DFT results

At the r2SCAN+U shifted to the HSE06 gap level, NiAl2O4 (space group Cm) shows a principal refractive index at 589 nm (axis inclined 24° to c) of 1.80, a b-axis refractive index at 589 nm of 1.81 and a n (λ = 589 nm, E at 14° to a) of 1.82. Measurements on NiAl2O4 (Fd-3m) find a refractive index of 1.875 (at 589 nm).

At the r2SCAN shifted to the HSE06 gap level, rhombohedral tetraboron carbide shows an ordinary refractive index at 589 nm of 2.78 and a refractive index along the c axis at 589 nm of 3.13. In the lab, B4C (R-3m) shows a refractive index of 3.231 (trigonal, at 589 nm) and a refractive index of 3.19 (at 18500 nm).